[PBE] ordered GaP0.5As0.5 in P3m1, #156: hole mass (harmonic mean over directions) = 0.171 m_e
[PBEsol] Li2TlBiCl6 in Fm-3m, #225: hole mass (harmonic mean over directions) = 0.161 m_e
[GLLB-SC] WZ AlAs, fixed GaAs cell: hole mass (harmonic mean over directions) = 0.354 m_e
[PBE] SnGeSb4Te8, sheet, +2% uniaxial strain along a shortest lattice vector, other dimensions held: hole mass (harmonic mean over directions) = 0.433 m_e, energy relative to the unstrained cell = 2.078 meV/atom, uniaxial stress, positive in tension = 1.591 N/m
[PBE] h-BN in P63/mmc, +2.25% shear strain between [11-20] and [1-100] (remark: doubtful): hole mass (harmonic mean over directions) = 0.970 m_e
[LDA] ScSiGeNbO8 in I-4m2, #119: hole mass (harmonic mean over directions) = 3.122 m_e, shear modulus (Hill average) = 98.70 GPa, Young's modulus (Hill average) = 259.1 GPa, elastic constant C11 = 398.2 GPa, elastic constant C12 = 96.92 GPa
[r2SCAN] LaYAl2O6 in I-42m, #121 (remark: doubtful): hole mass (harmonic mean over directions) = 1.169 m_e
[vdW-DF-C09] Y2ScInN4 in R3m, #160, -4.5% biaxial strain parallel to (0001): hole mass (harmonic mean over directions) = 0.417 m_e
[PBEsol] TiSSe, two-dimensional structure, fixed SnSSe cell: hole mass (harmonic mean over directions) = 0.232 m_e
[rev-vdW-DF2] WMoSe2Te2 in P-6m2, #187, -0.5% biaxial strain parallel to (0001): hole mass (harmonic mean over directions) = 0.815 m_e, energy relative to the unstrained cell = 0.723 meV/atom, mean in-plane stress, positive in tension = -0.946 GPa
[PBEsol] Ga3Al3P2As4 in P3m1, #156, sheared by +2.25% between the [1-100] and [0001] axes: hole mass (harmonic mean over directions) = 0.194 m_e, energy relative to the unstrained cell = 1.187 meV/atom, shear stress = 0.770 GPa
[PBE] BAl2PAs2 in Imm2, #44: hole mass (harmonic mean over directions) = 0.254 m_e, shear modulus (Hill average) = 54.49 GPa, Young's modulus (Hill average) = 134.8 GPa, Poisson's ratio (Hill average) = 0.237, Vickers hardness (empirical estimate) = 8.228 GPa
[PBEsol] La3NbO7 in Cmcm, #63: hole mass (harmonic mean over directions) = 2.127 m_e
[r2SCAN] hexagonal CsCdBr3, -0.5% strain applied along the [0001] axis (remark: doubtful): hole mass (harmonic mean over directions) = 0.968 m_e
[optB88-vdW] ordered Sn0.5Ge0.5O in Cmc21, #36: hole mass (harmonic mean over directions) = 1.228 m_e
[GLLB-SC] Sc2SeTe2, two-dimensional structure, uniaxial strain of -1.2% in the sheet plane, transverse to the shortest primitive vector: hole mass (harmonic mean over directions) = 0.225 m_e